DFT results

r²SCAN+rVV10 predicts that the reaction RuCp2 → C10H9Ru* + H* (by C-H scission; RuCp2 = bis(cyclopentadienyl)ruthenium) at a full inhibitor layer of 3-hexyne (bound by hexyne → C6H9* + ½ H2; 3.2 per nm²) on clean ruthenium (0001) surface (1.57 nm² cell) (remark: the inhibitors move aside, over an unknown barrier) has a Bader charge on the reacting C atom in the transition state of -0.28 e and a Bader charge on the reacting H atom in the transition state of 0.03 e.

r²SCAN+rVV10 gives the reaction Hf(NMe2)4 → C8H23HfN4* + H* (by C-H scission; Hf(NMe2)4 = tetrakis(dimethylamido)hafnium) at a full inhibitor layer of hexafluoroacetylacetone (enol) (bound by Hhfac → C5HO2F6* + ½ H2; 2.7 per nm²), less one molecule per cell, on bare Cu(111) (1.48 nm² cell) (remark: an unconfirmed saddle; the inhibitors move aside, over an unknown barrier) a Bader charge on the reacting C atom in the transition state of 0.56 e and a Bader charge on the reacting H atom in the transition state of -0.21 e.